1. Cs2Ge2O3Se2 in P-43m: DFT-HSE06 calculated minimum direct band gap 3.53 eV, calculated E_g^SOC 3.45 eV, calculated density 3.43 g/cm3, formation energy with respect to competing phases -14 meV per atom
2. ZnGeP2 in Pna21, temperature: 300: Boltzmann equation in r2SCAN average lattice thermal conductivity at room temperature (r2SCAN) 38.4 W/(m·K), lowest directional κ_L at room temperature (r2SCAN, phonon BTE) 37.42 W/(m·K), ratio of maximum to minimum directional lattice thermal conductivity at room temperature from the Boltzmann transport equation with the r2SCAN functional 1.05, average phonon broadening relative to mode frequency at room temperature from the BTE with the r2SCAN functional 0.76 %, wave-like tunneling fraction of the lattice thermal conductivity at room temperature from the Boltzmann transport equation with r2SCAN 0.42 %; vs experiment: ZnGeP2 (chalcopyrite, I-42d): thermal conductivity 36 W/(m K) (single crystal)
3. tetragonal Tl2In3Ga3Te14 in I-4, no. 82: DFT-r2SCAN E_f -0.35 eV per atom
4. monoclinic GaAl5Te9 in Cm, no. 8, gap: HSE06, wavelength: 589, thickness: 500: r2SCAN with independent particles and HSE06's gap, at long wavelengths static refractive index in the independent-particle approximation 2.69, static birefringence Δn (IPA) 0.076
5. monoclinic Ga3AsS3 in Cm, no. 8, temperature: 300: r2SCAN+rVV10 lattice thermal conductivity along the c axis at room temperature (BTE, r2SCAN) 13.45 W/(m·K)
6. Li2Ti3Pt2AuIn3 in I-4m2: HSEsol volume 16.6 Å³/atom
7. orthorhombic Ca2LaGa3O8 in Pmc21, no. 26, wavelength: 193, thickness: 2000, diameter: 80, bias: 5, gap: HSE06, bands: semilocal: a photodiode's simulation (drift-diffusion, with HSE06's gap and AMSET on r2SCAN's bands) photodiode cut-off frequency 4.66 GHz, quantum efficiency at a wavelength of 193 nm 100 %, bandwidth-efficiency product 4.66 GHz, photodiode saturation current density 631.9 A/cm²
8. monoclinic BaLaThCu3Sb4 in Cc, no. 9, temperature: 300, bands: hse06, carriers: holes, doping: 19: strained cells' stresses (r2SCAN+rVV10) longitudinal modulus used as AMSET input 135 GPa
9. rhombohedral (NO)(PF6) in R3, no. 146, (01-12) surface: r2SCAN+rVV10 (remark: perhaps lowered by a distortion) surface formation energy 0.16 J m⁻²
10. cation-ordered orthorhombic ZnTiN2 (110) surface: DFT-r2SCAN ionisation energy 4.89 eV
11. Cs3TlHf2O6 in Ama2: DFT-r2SCAN calculated density 6.91 g/cm3, formation energy with respect to competing phases 43 meV per atom, atomization energy per atom 5.36 eV per atom
12. monoclinic RbAl3GeSb2 in C2/c, no. 15: DFT-HSE06 E_f -0.19 eV per atom
13. orthorhombic Ag4Au2Bi in Cmcm, no. 63: DFT-r2SCAN modulus of elasticity in shear 22 GPa, Young's modulus E 60 GPa
14. cubic Rb4Cu3MgF12 in Im-3, no. 204: DFT-r2SCAN minimum zone-centre optical phonon frequency over the two magnetic orderings 92 1/cm, spin-phonon frequency shift Δω at Γ 14 1/cm
15. cubic La3Ga3Al2O12 in Ia-3d, no. 230: DFT-HSE06 calculated minimum direct band gap 5.02 eV, calculated E_g^SOC 5.02 eV
16. monoclinic Te8S in C2, no. 5, temperature: 600, bands: hse06, carriers: holes, doping: 19: AMSET without the carriers' screening of phonons (r2SCAN's bands fitted to HSE06's, with spin-orbit coupling) polar optical phonon (POP) fraction of intrinsic hole scattering at 600 K 75 %, intrinsic hole–polar-phonon scattering rate at 600 K 56.4 per ps, AMSET-predicted p-type electrical conductivity at a carrier density of 10¹⁹ cm⁻³ and T = 600 K 102 S/cm, AMSET-predicted Seebeck coefficient α at n_h = 10¹⁹ cm⁻³ and T = 600 K 328 μV K⁻¹
17. Zr11Sn2Te3 in F222: r2SCAN+rVV10 magnetic moment 0.00 μ_B/atom
18. orthorhombic PbZnO2 (001) surface in Pbca, no. 61: DFT-r2SCAN surface formation energy 0.51 J m⁻²
19. rhombohedral SbSiSe3 (0001) surface in R-3, no. 148: r2SCAN+rVV10 ionisation energy 5.39 eV
20. tetragonal SrTiN2 in P4/nmm, no. 129: DFT-r2SCAN B_0 131 GPa
21. tetragonal Ca11Bi2O11 in I4/mmm, no. 139: rev-vdW-DF2 E_f -2.87 eV per atom
22. monoclinic Li5NbO5 (010) surface in C2/m, no. 12: DFT-r2SCAN ionisation energy 5.73 eV
23. tetragonal TiMo2 in I4/mmm, no. 139: DFT-r2SCAN E_f -0.15 eV per atom
24. tetragonal Co3PtGa4 (201) surface in P4/mmm, no. 123: DFT-r2SCAN surface formation energy 1.24 J m⁻²
25. ScHf4C5 in I4/m: DFT-r2SCAN r2SCAN electron-phonon resistivity at room temperature in the lowest-resistivity direction 8.33 uOhm cm, maximum-to-minimum directional resistivity ratio from the r²SCAN functional 1.19, phonon contribution to the resistivity at 77 K (Ziman formula, r2SCAN meta-GGA) 0.62 uOhm cm, relative temperature coefficient of the electron-phonon resistivity, d(ln ρ)/dT, at room temperature 0.512 % per K, electron transport lifetime τ_tr at room temperature (Drude model, r2SCAN) 24.4 fs, ħω_p (r²SCAN) 4.64 eV
26. γ-Y2Si2O7 (010) surface: DFT-r2SCAN ionisation energy 6.67 eV
27. cubic OsIr3Al4 (100) surface in Im-3m, no. 229: DFT-r2SCAN surface formation energy 3.08 J m⁻²
28. TiGe in Pnma: DFT-PBEsol modulus of elasticity in shear 80 GPa, Young's modulus E 202 GPa
29. orthorhombic Lu2PdSi3 in Pmma, no. 51: r2SCAN, with a core hole mean E_B(Pd 3d5/2) with the core hole included 337.42 eV, range of Pd 3d5/2 core-level binding energies across sites 0.00 eV
30. rhombohedral LiZnVO4 in R-3, no. 148: r2SCAN+U calculated minimum direct band gap 3.83 eV
31. LBO (LiB3O5): DFT-r2SCAN modulus of elasticity in shear 49 GPa, Young's modulus E 125 GPa
32. orthorhombic CoNi2 in Immm, no. 71: DFT-r2SCAN site magnetic moment (max.) 2.03 μB, magnetization 1.20 T, Fermi-level spin polarization magnitude 64 %, E(lowest non-FM order) − E(FM) 91 meV per magnetic atom